{"formula": "CaFe2Si2(101) slab", "sg": "I4/mmm", "case": "7.2 Å thin film", "xc": "r2SCAN", "E_surf [J m-2]": 1.5}
{"formula": "Ag8Sb(100) slab", "sg": "I4/mmm", "case": "4.3 Å thin film", "xc": "r2SCAN", "E_vac − EF [eV]": 4.0}
{"formula": "Sr2Pt3Al4Ge", "sg": "P-4m2", "case": "germanium-site tin, on 1 of 4 sublattice sites", "xc": "vdW-DF3-opt2", "DOS within ~0.4 eV of EF [states/eV per atom]": 0.487}
{"formula": "ordered Ge0.8Si0.2(001) slab", "sg": "I41/amd", "case": "slab thickness 14.0 Å, H-passivated", "xc": "PBEsol", "electron affinity [eV]": 3.7}
{"formula": "Cs2GeF2Cl4", "sg": "I4/mmm", "xc": "r2SCAN", "remark": "doubtful", "harmonic mean of the directional hole effective masses [m0]": 1.564}
{"formula": "Ni10InSn5", "sg": "Immm", "xc": "r2SCAN", "ρ_calc [g cm⁻³]": 9.584, "nearest-neighbor distance averaged over all atoms [Å]": 2.554, "a [Å]": 6.728, "length of lattice vector b [Å]": 8.119, "cell parameter along the c axis [Å]": 8.217, "average bond length from In to its 12 closest atoms [Å]": 2.769}
{"formula": "Zr4Co7Ge6", "sg": "Im-3m", "case": "zirconium-site calcium, on 1 of 8 sublattice sites", "xc": "vdW-DF2", "remark": "doubtful: it includes the strain energy of another functional's geometry", "substitutional energy [eV]": 0.5}
{"formula": "W4Mo2C3", "sg": "Cm", "case": "neutral C vacancy (site 1 of 2), 27-atom cell", "xc": "HSE12s", "DOS within ~0.4 eV of EF [states/eV per atom]": 0.426}
{"formula": "2H ε-gallium selenide", "case": "gallium-site magnesium (site 1 of 2), on 1 of 16 sublattice sites", "xc": "HSE06+D3(BJ)", "remark": "doubtful: it includes the strain energy of another functional's geometry", "substitutional energy [eV]": 0.4}
{"formula": "MnRh2TeO8", "sg": "P2/m", "case": "neutral oxygen vacancy defect (next to 1 Mn, 1 Rh and 1 Te), supercell of 24 atoms", "xc": "HSE12s", "total magnetization of the cell [Bohr magnetons]": 6, "maximum spin magnetic moment on a single atom [Bohr magnetons]": 3.498}
{"formula": "Mg3CdZn2S6", "sg": "Cm", "case": "magnesium-site bismuth (site 1 of 3), on 1 of 9 sublattice sites", "xc": "r2SCAN", "a [Å]": 13.33, "length of lattice vector b [Å]": 3.981, "cell parameter along the c axis [Å]": 11.30, "avg. dopant–NN distance (4 neighbors) [Å]": 2.811, "atomic volume change ΔΩ/Ω0 [%]": 2.411}
{"formula": "Hf3PtS8", "sg": "P2/m", "xc": "rVV10", "me* [m0]": 0.73}
{"formula": "ordered BaHf0.5Zr0.5F6", "sg": "C222", "xc": "PBEsol", "calculated VBM–CBM gap [eV]": 6.7}
{"formula": "Rh2Ni", "sg": "P-3m1", "case": "(10-10) surface, 6.8 Å film", "xc": "PBEsol", "DOS within ~0.2 eV of EF [states/eV per atom]": 1.853, "degree of spin polarisation around EF [%]": -17.75, "maximum spin magnetic moment on a single atom [Bohr magnetons]": 0.741}
{"formula": "ZrNb2C2", "sg": "Immm", "case": "(100) surface, 9.7 Å film", "xc": "BEEF-vdW", "DOS within ~0.2 eV of EF [states/eV per atom]": 0.458}
{"formula": "K2ScRuO6", "sg": "Fm-3m", "xc": "HSE06", "DOS within ~0.4 eV of EF [states/eV per atom]": 0.321}